DFT results

Compound & Symmetry & Functional & Mass per unit volume [g/cc] & ΔE vs. competing phases [meV atom⁻¹] & Cohesive energy [eV atom⁻¹] & DOS(EF) [per eV per atom] \\
\hline
Bi2SnPd6 & I4mm, no. 107 & r²SCAN & 11.22 & 23 & 3.96 & 0.37 \\
BiTiK & P4/nmm, no. 129 & PBE & 5.14 & 83 & 3.07 & 0.66 \\